Calculated properties

compound & space group & case & theory & remark & result \\
\hline
the reaction Al(N(CH3)2)3* → Al(N(CH3)2)2* + N(CH3)2* on Al-terminated RuAl(100) precovered with 2.5 (Cp) per nm² & - & 1.61 nm² cell & rev-vdW-DF2 & this method missed its lab check on clean surfaces' barriers; it binds differently on the clean surface & ΔΔE_TS (covered − clean, each vs. gas phase) 2.15 eV \\
a-HfO$_2$ on a-In$_2$O$_3$ & - & added F atom (bonded to 2 Hf at 2.11 Å with an angle of 139°; 5.5 Å into the amorphous HfO2 from the interface) at an O vacancy with added F (charge +1; 5.5 Å into the amorphous HfO2 from the interface) in a stack & HSE06 ΔSCF & atoms' shifts narrowly missed their lab check; one small model of the interface & F 1s peak position (binding energy, amorphous In$_2$O$_3$ VBM at zero, calibrated to one experimental peak) 683.30 eV \\
thermal atomic layer deposition of iridium on the Ir(211) surface from Ir(EtCp)(chd) followed by O$_2$ and then H$_2$ & - & doses: 10 Pa for 2 s then 100 Pa for 10 s then 100 Pa for 10 s, with 5 s purges, chd: 1,3-cyclohexadiene & a mean-field microkinetic model on optB88-vdW//rev-vdW-DF2 (worse than guessing on published processes) & this model missed its lab check; every site acts as a step edge in the model; the precursor already loosens a ligand as it lands; the model has no sink for the precursor's carbon, so any that stays limits growth; the window has gaps; near this end, growth that counts as self-limited may still rise with the dose & T$_{min}$ of the ALD window (scan range 50–400 °C) 150 °C \\
Al-N bond breaking by HCl(aq) in AlN modeled as an Al(OH)$_2$(H$_2$O)-NH$_2$ cluster & - & via initial addition of the incoming ligand to the metal, 1 M etchant as a preformed complex, 3 added explicit waters & ωB97M-V/SMD//B3LYP-D4 & this method missed its lab check; includes the metal's uptake of water; the metal may hold too few waters & complexation free energy at 25 °C (reactant complex minus separated reactants) -23.3 kJ/mol; first transition-state free energy with respect to infinitely separated reactants (aluminum–chlorine bond formation and hydrogen transfer, 25 °C) 1.5 kJ/mol; Gibbs free energy change from the separated reactants to the bond-intact intermediate bearing a new non-water ligand on the metal center at 25 °C -13.6 kJ/mol; ΔG of TS2 vs. separated reactants (Al–N cleavage, 25 °C) 20.2 kJ/mol; ΔG$_{PC}$ relative to isolated reactants (T = 25 °C) -31.2 kJ/mol \\
Ru & #194 & brittle cleavage along a (0001) sheet of Ge solutes occupying Ru lattice sites, 3.95 Ge atoms/nm² (1 per 4 primitive surface cells), charge-neutral supercell, cleaved between atomic layers 2.13 Å apart & PBEsol on rescaled r²SCAN geometries & not checked against measurements; may be of another magnetic state & change in rigid work of separation per Ge atom relative to the pure crystal -1.59 eV; σ$_{max}$ of the rigid traction–separation curve (estimated at the r²SCAN peak position) 36.1 GPa; estimated change in peak cohesive stress (σ$_{max}$ − σ$_{max}$,pure)/σ$_{max}$,pure at the r2SCAN peak-traction opening -14.3 % \\
bare GaAs(110) following oxygen adsorption, 0.7 × 10¹⁴ cm⁻² O added & - & reaction O(g) → O(surface), cell area 1.35 nm² & RPBE//r²SCAN+rVV10 & r2SCAN+rVV10 missed its lab check on metals; a rebuilt layer, which a real surface needn't reach & mean differential reaction energy over the range from zero to this coverage -4.59 eV \\
bare Ti(0001) & - & surface Ti atom (bonded to H and 9 Ti, and to N of the adsorbate; 0.1 Å above the adsorbate-free surface's top heavy atom) beside the adsorbed product of the step N2H4 → NHNH2* + H* (N2H4 dissociates at a bond to H), coverage 0.84 per nm² & r²SCAN ΔSCF on r²SCAN+rVV10 geometries & its lab check passed, but had no case like this; the product may have lower forms & BE(Ti 2p3/2) relative to the Fermi edge with single-line experimental calibration 453.84 eV; Ti 2p3/2 relative binding energy (substrate line set to zero) 0.11 eV; initial-state part of BE(Ti 2p3/2) − BE(substrate Ti 2p3/2) 0.22 eV; final-state term of ΔE$_B$(Ti 2p3/2) relative to the substrate peak -0.11 eV \\
HF* → F* + H* on Si-terminated tetragonal WSi$_2$(112) with 16.9 F/nm² precoverage & - & A = 1.24 nm² & r²SCAN+rVV10//rev-vdW-DF2 & the same calculation in rev-vdW-DF2 missed its lab check on clean surfaces' barriers; the layer has a lower arrangement that the search missed; the surface itself rearranges; may include a further rebuilding of the surface & TS energy vs. gas-phase reactant 0.41 eV; ΔΔE_TS (covered − clean, each vs. gas phase) 0.42 eV \\